Simulation summary

LDA predicts that ordered AlAs₀.₂₅Sb₀.₇₅ (space group P3m1) has a lowest zone-center optical phonon frequency (negative if imaginary) of 42.67 cm⁻¹. HSE06 gives YRhC₂ (space group Amm2) (-1% uniaxial strain along [010]) (remark: without LO-TO splitting) a highest optical phonon frequency at Γ of 1497 cm⁻¹.